Simulation summary

## Lu2AgO2 (space group I4/mmm)
r²SCAN-L results
N(E) within ~0.4 eV of E$_{F}$: 0.173 states/eV per atom

## BaPt$_{4}$O$_{8}$ (space group R-3m)
r2SCAN meta-GGA results
remark: doubtful: a missing or small moment may come from starting with too little spin, or none
N(E) within ~0.4 eV of E$_{F}$: 0.623 states/eV per atom

## Ge$_{3}$C$_{4}$ (space group R3m)
r2SCAN meta-GGA results
N(E) within ~0.4 eV of E$_{F}$: 0.110 states/eV per atom

## In$_{2}$Ga$_{3}$Ge (space group Pm)
HISS results
N(E) within ~0.4 eV of E$_{F}$: 0.356 states/eV per atom

## Sr3CaMg6Ga2 (space group R3m)
SCAN results
N(E) within ~0.4 eV of E$_{F}$: 0.636 states/eV per atom

## CrMo2Ru6Si3 (space group Immm)
r2SCAN meta-GGA results
remark: doubtful: it relaxed to a cell whose proportions differ from the given one's by over 8%
N(E) within ~0.4 eV of E$_{F}$: 0.699 states/eV per atom
spin polarization ratio near the Fermi energy: 34.29 %
maximum local spin moment: 2.560 Bohr magnetons

## CrWCl5F (space group P1)
r2SCAN meta-GGA results
remark: not the ground state
N(E) within ~0.4 eV of E$_{F}$: 0.508 states/eV per atom
spin polarization ratio near the Fermi energy: -19.90 %
maximum local spin moment: 3.029 Bohr magnetons

## HfPt2Ni (space group P4/mmm)
sX-LDA results
N(E) within ~0.4 eV of E$_{F}$: 0.328 states/eV per atom

## Ga$_{2}$AlAs$_{3}$ (space group F222)
HISS results
N(E) within ~0.4 eV of E$_{F}$: 0.268 states/eV per atom

## ScTiZr$_{6}$Cu$_{4}$ (space group I4mm), -1.2% equibiaxial strain in (001)
DFT-LDA results
N(E) within ~0.4 eV of E$_{F}$: 0.754 states/eV per atom

## Pd$_{2}$AuCu$_{2}$ (space group C2/m)
DFT-LDA results
N(E) within ~0.4 eV of E$_{F}$: 0.475 states/eV per atom

## FePt2Ni2 (space group C2/m)
HISS results
N(E) within ~0.4 eV of E$_{F}$: 0.346 states/eV per atom
spin polarization ratio near the Fermi energy: -7.63 %
maximum local spin moment: 3.456 Bohr magnetons